Simulation summary

HgAgHf4N2 in P-6m2, hexagonal, periodic 1/1 multilayer
functional: r2SCAN
density: 13.36 g/cm³
mean distance to the nearest neighbour: 2.428 Å
lattice constant a: 3.244 Å
lattice constant c: 14.33 Å
mean distance from Hg to its 12 nearest neighbours: 3.137 Å
mean distance from Ag to its 12 nearest neighbours: 3.120 Å